Simulation summary

At the rev-vdW-DF2 level, CdSr₂Cl₄F₂ in P-4m2, tetragonal shows a formation energy of -2.67 eV per atom.

According to r2SCAN+U, FeLiNa₂F₆ in Fm-3m, cubic has an atomic volume of 11.6 Å³ per atom.

At the HSE level, CaAl2Si2-type Mg₂BaAs₂ in P-3m1, trigonal shows a computed minimum direct band gap of 2.16 eV.

According to r2SCAN+rVV10, AgBa₂RbO₄ in I4/mmm, tetragonal has a mass per unit volume of 6.11 g/cm3, a formation energy with respect to competing phases of 18 meV per atom and a cohesive energy E_c of 4.34 eV per atom.